1. clean TiN(100), reaction GaMe3 → C3H8Ga* + H* (by C-H scission, on the surface's metal atoms; GaMe3 = trimethylgallium) at a full inhibitor layer of aniline (bound by aniline → C6H6N* + ½ H2; 4.5 per nm²), 1.78 nm² cell, gas at 10 Pa: transition-state theory on rev-vdW-DF2//r2SCAN+rVV10 (remark: not checked against measurements; from a constrained structure, not a true saddle; other bonds change too; with estimated vibrations) log10 of the reverse rate constant in s⁻¹ at 250 °C 12.4
2. pristine Cu(111), reaction Ru(EtCp)(dmpd) → C14H19Ru* + H* (by C-H scission; Ru(EtCp)(dmpd) = (2,4-dimethylpentadienyl)(ethylcyclopentadienyl)ruthenium) at a full inhibitor layer of butanethiol (bound by BuSH → C4H9S* + ½ H2; 6.1 per nm²), less one molecule per cell,, 1.48 nm² cell, gas at 10 Pa: transition-state theory on rev-vdW-DF2//r2SCAN+rVV10 (remark: not checked against measurements; a product has no bond to the surface, and might desorb; an unconfirmed saddle; with estimated vibrations) log10 of the reverse rate constant in s⁻¹ at 250 °C -5.5
3. pristine W(110), reaction MoOCl4 → MoOCl3* + Cl* at a full inhibitor layer of butanethiol (bound by BuSH → C4H9S* + ½ H2; 6.1 per nm²), 1.48 nm² cell, gas at 10 Pa: transition-state theory on r2SCAN+rVV10 (remark: not checked against measurements; each molecule is taken to wait as the bound ion; from a constrained structure, not a true saddle; the inhibitors move aside, over an unknown barrier; the top may be a constrained point on the way into the layer; with estimated vibrations) log10 of the reverse rate constant in s⁻¹ at 400 °C -0.4
4. pristine Ru(0001), reaction C7H18NSi* + H2 → SiMe3(NEt2) + H* at a full inhibitor layer of (diethylamino)trimethylsilane (bound by SiMe3(NEt2) → SiC7H18N* + ½ H2; 1.9 per nm²), 1.57 nm² cell, gas at 10 Pa: transition-state theory on r2SCAN+rVV10 (remark: this method missed its lab check on layers' densities and losses; the saddle covers only part of the step) log10 of the reverse rate constant in s⁻¹ at 250 °C 9.4, lg of the reactive collision probability at the surface at 250 °C -1.6